* KDy2Cl7 (P21/c): r2SCAN+rVV10 conduction-band effective mass 2.10 m₀